DFT results

r2SCAN+D3(BJ) run on Ba2ScO3Cl (P4/nmm) finished: ΔE_f = -3.38 eV atom⁻¹
optB88-vdW run on CaLaRhNi (Amm2) (remark: doubtful: it includes the strain energy of another functional's geometry) finished: ΔE_f = -0.51 eV atom⁻¹